{"compound": "monolayer MoS2", "system": "one impact of a neutral 50 eV Ar atom, approach at 75° from perpendicular, extrapolated incoming path passing two first-layer S atoms at 1.74 and 1.81 Å, target temperature 0 K", "method": "r²SCAN molecular dynamics", "remark": "not checked against measurements; the error in the total energy is over a tenth of the energy lost; one trajectory, not a mean", "exit energy of the reflected Ar [eV]": 46.73, "retained energy fraction of reflected Ar [%]": 93.5}
{"compound": "amorphous oxide of In and Zn in the atomic ratio 1:2", "system": "In atom (bonded to 5 O at 2.10 to 2.33 Å), quenched sample no. 5, free of defects", "method": "HSE06 on r²SCAN geometries", "remark": "such values missed their lab check, which had only other elements; a learned potential made the glass", "¹¹⁵In NMR quadrupolar coupling parameter C_Q [MHz]": -139}